DFT results

We ran HSEsol on Sn5C4Si3 (space group No. 156) and found that its calculated band gap is 0.0 eV.
We ran PBEsol on CoAl2 (space group No. 225) and found that its volume per atom is 15 Å3/atom.
When zinc-blende InN is calculated with HSE06, the calculated band gap is 0.5 eV. As measured, it has a band gap of 0.61 eV (zincblende, direct).
When ZrTaAlC (space group P-3m1) is calculated with revTPSS, the E_f is -0.7 eV atom⁻¹.
We ran r2SCAN on Nb2IrCu (space group No. 123) and found that its E_f is -0.2 eV atom⁻¹.
We ran LDA (VWN) on EuTi2Ir2 (space group No. 139) and found that its net magnetization is 1.4 Bohr magnetons per atom.
We ran SCAN on wurtzite BeO (space group P63mc) (-1.5% biaxial strain in the (11-20) plane) and found that its E_strain is 5.747 meV/atom and its mean biaxial stress (tension positive) is -8.185 GPa.
When VWIrAu (space group No. 47) is calculated with PET-OMat-S (machine-learned potential), the Voigt–Reuss–Hill shear modulus is 128.7 GPa, the E_VRH is 329.3 GPa, the Voigt-Reuss-Hill Poisson ratio ν_VRH is 0.279, the longitudinal sound velocity v_l (polycrystalline) is 4.949 km s⁻¹, the speed of sound (shear waves, polycrystal) is 2.739 km s⁻¹ and the Debye temperature from elastic wave velocities is 367.6 K.
When ZrNiCu4 (space group No. 216) is calculated with PET-OMat-S (machine-learned potential), the Voigt–Reuss–Hill shear modulus is 50.79 GPa, the E_VRH is 136.0 GPa, the elastic tensor component C11 is 208.1 GPa, the elastic tensor component C12 is 106.3 GPa, the elastic tensor component C44 is 50.73 GPa and the Voigt-Reuss-Hill Poisson ratio ν_VRH is 0.338.
When In4BAs3Sb2 (space group R3m) is calculated with LAK, the D(E) averaged from about 0.2 eV below to about 0.2 eV above E_F is 0.070 states/eV per atom.
We ran PBEsol on TaCrIr10 (space group No. 12) and found that its D(E) averaged from about 0.4 eV below to about 0.4 eV above E_F is 0.772 states/eV per atom, its spin polarisation in the vicinity of the Fermi level is 9.63 %, its Voigt–Reuss–Hill shear modulus is 226.2 GPa, its E_VRH is 560.9 GPa, its highest spin moment of any atom is 1.059 μ_B and its Voigt-Reuss-Hill Poisson ratio ν_VRH is 0.240.
When Ga4N3As (space group No. 156) ([1-100] axis strained uniaxially by +3%) is calculated with HSE06, the D(E) averaged from about 0.2 eV below to about 0.2 eV above E_F is 0.049 states/eV per atom, the E_strain is 7.788 meV/atom and the applied uniaxial stress (σ > 0 for tension) is 5.952 GPa.